Simulation summary

Compound & Space group & measured & Theory & Remark & Enthalpy of formation [eV/atom] \\
\hline
α-NaS & P-62m, no. 189 & formation enthalpy -201.3 kJ/mol (298 K) & r²SCAN & - & -1.02 \\
Ag2GaSn & P4/mmm & - & r2SCAN+SOC & - & 0.13 \\
TiCoSb & P4/nmm & - & LDA & doubtful: it includes the strain energy of another functional's geometry & -0.46 \\
rhombohedral As2 In3 & R-3m, no. 166 & - & HSE06 & - & -0.12 \\
orthorhombic C1 N1 Rb1 & Pmmn, no. 59 & C1 N1 Rb1 (Fm-3m): formation enthalpy -0.404 eV/atom (298.15 K) & PBEsol & - & -0.23 \\
CrCo5 & P4/mmm & - & PBEsol & - & 0.05 \\
monoclinic Mg1 Rh1 Zn1 & Pm, no. 6 & - & HSE06 & - & -0.51 \\
hexagonal Ga2 Mg1 & P6/mmm, no. 191 & Ga2 Mg1 (phase not stated): formation enthalpy -27.72 kJ/mol, or -0.09575 eV/atom (derived from measured fusion and liquid mixing enthalpies, fusion and mixing calorimetry) & r²SCAN & - & -0.09 \\
Pd5CdAs & P4/mmm & - & HSE06 & doubtful: it includes the strain energy of another functional's geometry & -0.57 \\
orthorhombic Ca1 Cr1 O1 Se1 & Pmn21, no. 31 & - & PBEsol & - & -1.55 \\
Al4Se4BrClI2 & P1 & - & SG4 & doubtful: it includes the strain energy of another functional's geometry & -0.89 \\
rhombohedral Cd1 Ga1 Sb1 Se1 & R3m, no. 160 & - & revTPSS & doubtful: it includes the strain energy of another functional's geometry & -0.31 \\
TaTi3Mo4 & Pmmm & - & AM05 & doubtful: it includes the strain energy of another functional's geometry & -0.06 \\
Pd9In2Sn & P-3m1 & - & LDA & doubtful: it includes the strain energy of another functional's geometry & -0.46 \\
trigonal Cd3 Hg1 Mg2 S6 & P3m1, no. 156 & - & PET-OMat-S (machine-learned potential) & - & -0.81 \\
SrPbCu4O4 & I-4m2 & - & r2SCAN+rVV10 & - & -1.14 \\
CuNi3Al4 & Cmmm & - & r²SCAN & - & -0.58 \\
monoclinic Li1 Na2 S2 Se2 V1 & P2, no. 3 & - & HSE06 & doubtful: it includes the strain energy of another functional's geometry & -1.10 \\
NaCaSb & F-43m & - & RPA@r2SCAN & - & -0.91 \\
rhombohedral B1 In4 P5 & R3m, no. 160 & - & PET-OMAD-S (machine-learned potential) & - & 0.01 \\
rhombohedral B6 Ta2 W1 & R-3m, no. 166 & - & PBEsol & - & -0.52 \\
monoclinic F8 La1 Sr1 Y1 & C2, no. 5 & - & PBEsol & - & -4.06 \\
orthorhombic Al3 B1 P3 Sb1 & Pmm2, no. 25 & - & SG4 & - & -0.08 \\
rhombohedral Ba3 La4 O9 & R32, no. 155 & - & SevenNet-l3i5 (machine-learned potential) & - & -3.07 \\